Calculated properties

1. hydroxylated m-HfO2(-111) slab with 2.3 singly coordinated and 2.3 bridge-bonded OH groups per nm² of surface, C atom (in C12H27HfO3; bonded to 3 H and C; one of 9 alike) of the adsorbed product of the step O-H* + Hf(OtBu)4 → O-Hf(OtBu)3* + tBuOH, coverage = 0.76/nm2: r2SCAN+rVV10 (remark: the product may have lower forms) bond distance R(C–H) 1.09 Å, bond length d(C-C) 1.53 Å, height above the topmost non-hydrogen atom of the adsorbate-free surface 4.0 Å
2. 4H-SiC [P63mc], interstitial Cu, in its lowest form at each charge: HSE06 (remark: not checked against measurements) lowest principal value of the defect elastic dipole, q = +1, Fermi energy at the valence-band maximum (expansion positive) 11.8 eV, intermediate principal value of the elastic dipole tensor (positive = expansive) for charge state +1, Fermi level at the VBM 16.2 eV, P_max(q = +1, EF = E_VBM), largest eigenvalue of the elastic dipole tensor (positive = expansion) 16.2 eV
3. InGaZnO4 with an amorphous structure, O atom (bonded to 2 In and 2 Zn; 3.81 Å from the defect) at interstitial H (charge +1; as a hydroxyl; nearest metals Zn at 2.2 Å, In at 2.5 Å, In at 2.6 Å, Ga at 2.6 Å and In at 2.7 Å): HSE06 on r2SCAN geometries (remark: such values missed their lab check; a learned potential made the glass) electric quadrupole coupling constant C_Q of the O-17 nucleus -3.32 MHz
4. amorphous Si3N4 with 4.3 NH2 and 4.3 NH per nm², Ta atom (bonded to 5 Cl, and to N of the surface) of intact adsorbed TaCl5, coverage 0.86 per nm²: r2SCAN ΔSCF on r2SCAN+rVV10 geometries (remark: its lab check passed, but had no case like this; one small patch, and a learned potential made the glass; the surface is metastable, as it has a lower form; its calibration, in a metal, may not carry over; a bond of the surface opens; less sure, as electrons probably drifted into a level that the hole pulls down; less sure for a transition metal in a compound) Ta 4f7/2 XPS binding energy referred to the vacuum level of the surface before adsorption and calibrated to a single measured peak 30.39 eV
5. Mo [Im-3m, cubic], (110) cleavage through a layer of substitutional S on Mo sites, S coverage 3.56 atoms nm⁻² or 1 per 4 primitive 1×1 cells, no net cell charge, cleavage through a 2.23 Å interlayer gap: PBEsol on rescaled r2SCAN geometries (remark: not checked against measurements) energy per unit cross-sectional area to cleave into two relaxed surfaces 4.88 J/m2
6. CdTe [F-43m], slip by 1/2[1-10] on (111), in the shuffle set, with 2×10²⁰ free electrons per cm³: r2SCAN (remark: not checked against measurements) unstable SFE with out-of-plane relaxation only 467 mJ/m², normalised shear displacement at the peak of the γ-line, out-of-plane relaxation only 0.5, ideal shear strength (atoms relaxed only normal to the slip plane) 3.44 GPa
7. one K atom on a free-standing trigonal-prismatic (1H) WSe2 monolayer missing one Se atom from its upper face, at its adsorption site for approach from above: r2SCAN+rVV10 Bader charge of K 0.86 e, Hirshfeld spin moment of K 0.01 Bohr magnetons, total magnetization 1 Bohr magnetons, r_min(K–Se) 3.48 Å, r_min(K–W) 3.71 Å
8. bare anatase TiO2(101) surface, etch step *TiCl + HCl(g) → *TiCl-Cl + H (on 1 O) (HCl splitting its H-Cl bond; once the site has reacted with 1 HCl), 1.16 nm² surface cell: RPBE//r2SCAN+rVV10 (remark: not checked against measurements; other bonds change too; the product isn't quite the equation's) E(product) − E(separated reactants) -0.42 eV
9. MoOI4(ads) → MoI4(ads) + O(ads) on tetragonal MoSi2(110) (Mo/Si termination): rev-vdW-DF2 (remark: this method puts whole depositions too far uphill) energy of reaction with all species adsorbed separately -0.54 eV
10. H-covered Si(001)-2×1, strained by +1.5% in its plane, reaction PH3(g) + H* → PH2* + H2(g) (exchange with a surface group; the two bonds swap partners) at a surface Si atom, 2.44 nm² cell: transition-state theory on rev-vdW-DF2//r2SCAN+rVV10 (remark: not checked against measurements) log10(rate/s⁻¹) per free site from the gas at 1 Torr, 400 °C -10.8, log10(rate/s⁻¹) per free site from the gas at 1 Torr, 600 °C -7.6, log10(rate/s⁻¹) per free site from the gas at 1 Torr, 800 °C -5.5, log10(rate/s⁻¹) per free site from the gas at 1 Torr, 1000 °C -4.1, lg(k/s⁻¹), adsorbed state → TS, at 400 °C -2.7
11. gaseous La(iPr-fmd), name: (N,N'-diisopropylformamidinato)lanthanum: B2GP-PLYP-D3(BJ)//ωB97X-D3(BJ) (remark: a ground state's spin is unsure) singlet–triplet splitting ΔEST (triplet minus singlet, no ZPE) 0.32 eV
12. Pt [Fm-3m, cubic], interstitial N atom (N_i), lowest-energy state along the hop path: PBEsol (remark: this method missed its lab check) relaxation volume 10.8 Å3
13. aqueous-phase HOCl oxidation of the Si(SiH3)F2-SiH3 cluster model of Si at its Si-Si bond, 3 additional explicit water molecules, 1 M etchant, stepwise oxidation: DLPNO-CCSD(T)/CBS//B3LYP-D4 plus ωB97M-V/SMD solvation (remark: this method missed its lab check; the change with temperature is unreliable) log10(k_Eyring/s⁻¹) per bond at 80 °C with 1 mol/L etchant 1.2
14. a free-standing (100) film of 8 cation layers cut from tetragonal (P42/nmc) ZrO2, indexed on a 3.6 × 3.6 × 5.2 Å cell, with 5 H2O taken up on each face per 37 Å² cell: r2SCAN+rVV10 (remark: not checked against measurements) cation Bader charge averaged over cation layer 1 on both sides (layer 1 = outermost) 2.68 e, cation Bader charge averaged over cation layer 2 on both sides (layer 1 = outermost) 2.70 e, cation Bader charge averaged over cation layer 3 on both sides (layer 1 = outermost) 2.69 e, cation Bader charge averaged over cation layer 4 on both sides (layer 1 = outermost) 2.69 e
15. amorphous SiO2 after drying, with 1.4 free OH/nm² and exposed, strained Si centers, surface Si atom (bonded to 4 O, and to C of the adsorbate; 1.4 Å below the adsorbate-free surface's top heavy atom) beside intact adsorbed (2,4-dimethylpentadienyl)(ethylcyclopentadienyl)ruthenium, coverage = 0.69/nm2: PBEsol ΔSCF on r2SCAN+rVV10 geometries (remark: its lab check passed, but had no case like this; one small patch, and a learned potential made the glass; the surface is metastable, as it has a lower form) Si 2p3/2 XPS binding energy referred to the vacuum level of the surface before adsorption and calibrated to a single measured peak 108.17 eV, Si 2p3/2 CLS relative to the substrate component -0.40 eV
16. amorphous-phase Nb2O5, one Ne atom, most favorable site in one cell, center to nearest glass atom 2.75 Å before insertion, shortest contact after insertion 2.81 Å for Ne–O, no thermal motion: r2SCAN+rVV10 (remark: a learned potential made the glass) highest harmonic eigenfrequency of the guest with the glass immobilised 130 1/cm, 2nd highest harmonic eigenfrequency of the guest with the glass immobilised 90 1/cm, harmonic wavenumber ν̃ of the 3rd highest guest mode in a rigid glass matrix 70 1/cm
17. Me2NNH2 adsorbed on bare Cu(111), non-dissociative adsorption, θ = 1.14 nm⁻²: vdW-DF2 closest bonding distance of adsorbate N to surface Cu 2.40 Å
18. a-InGaZnO (In:Ga:Zn = 3:1:1), Zn atom (bonded to 4 O; 2.68 Å from the defect) at interstitial H (charge +1; as a hydroxyl; nearest metals In at 2.6 Å, Zn at 2.7 Å, In at 2.7 Å, Ga at 2.7 Å and In at 2.8 Å): LAK on r2SCAN geometries (remark: such values missed their lab check; a learned potential made the glass) ⁶⁷Zn NMR quadrupolar coupling parameter C_Q -14.7 MHz
19. gas-phase DEA channel Ir(O2CH) + e⁻ → Ir⁻ + O2CH: B2GP-PLYP-D3(BJ)//ωB97X-D3(BJ) (remark: not checked against measurements; a ground state's spin is unsure) thermodynamic threshold energy at 0 K 1.77 eV
20. an isolated pair of neutral F and Pb atoms, lowest electronic state found, head-on collision, by centre-of-mass energy: scalar-relativistic PBE0 (remark: not checked against measurements) apsis of the collision at 300 eV 0.744 Å, apsis of the collision at 1000 eV 0.524 Å, apsis of the collision at 3000 eV 0.3551 Å
21. antipolar orthorhombic (Pbca) HfO2 with Si on 6.25% of the cation sites, clamped to the polar phase's (001) plane at -3% biaxial strain, in its own lowest orientation, one quasi-random Hf30Si2O64 cell: LDA (remark: not checked against measurements) shortest lattice parameter of the pseudocubic cell 4.800 Å, intermediate pseudocubic lattice parameter 5.051 Å, longest pseudocubic lattice constant 5.174 Å
22. two-atom system of uncharged H and Si in free space, lowest unrestricted SCF solution located: scalar-relativistic ωB97M-V (remark: unlike r2SCAN's) excess of α over β electrons at an interatomic distance of 0.5 Å 1
23. gas-phase electron-impact dissociative ionization e + SiF3O → SiF3⁺ + O + 2e: B2GP-PLYP-D3(BJ)//ωB97X-D3(BJ) (remark: not checked against measurements) thermodynamic threshold energy at 0 K 13.96 eV
24. third intermediate in the aqueous cleavage of the Ti-O bond of Ti(OH)3-OTi(OH)3 (a cluster model of TiO2) by H2O2 (keeping its O-O bond), 3 further explicit waters, etchant at 1 mol/L, a path on which the metal first binds the new group; at this point: with the bond whole and a new group other than water on the metal: B3LYP-D4/C-PCM r(Ti–O_leaving) 1.951 Å